Calculated properties

According to r2SCAN meta-GGA, InGaN2 in I-42d has a stiffness coefficient c11 of 231 GPa, a stiffness coefficient c12 of 136 GPa, a stiffness coefficient c13 of 137 GPa, a stiffness coefficient c33 of 215 GPa, a stiffness coefficient c44 of 117 GPa and a stiffness coefficient c66 of 113 GPa.

According to r2SCAN meta-GGA, Tl3V5O14 in P31m has an energy above hull (E_hull) of 0.0 meV atom⁻¹, an atomisation energy per atom of 5.40 eV/atom, a crystal density of 5.36 g/cm³ and a formation enthalpy with spin-orbit coupling of -2.215 eV/atom.

According to r²SCAN+SOC, Cu2SnTe3 in Imm2 (remark: The undoped crystal's own electrons and holes change the coefficient by 10 μV/K or more up to 10²⁰ per cm³ at 300 K, up to 10²⁰ at 600 K and up to 10²¹ at 900 K, and the second set's often at heavier doping and lower temperature too. Those values, of which some even have their sign reversed, hang on the overlap, and on giving electrons and holes the same relaxation time. r2SCAN can close a real gap. HSE06 gives these bands no gap) has a σ_c/τ (undoped, 300 K) of 16 ×10¹⁸ per Ω m s, a σ_c/τ (undoped, 600 K) of 18 ×10¹⁸ per Ω m s and a σ_c/τ (undoped, 900 K) of 22 ×10¹⁸ per Ω m s.

According to r²SCAN+rVV10, Sn(SCN)F in Pnma has an average phonon frequency of the Sn atoms of 104 cm⁻¹, an average phonon frequency of the C atoms of 747 cm⁻¹, an average phonon frequency of the N atoms of 534 cm⁻¹, an average phonon frequency of the S atoms of 225 cm⁻¹ and an average phonon frequency of the F atoms of 233 cm⁻¹.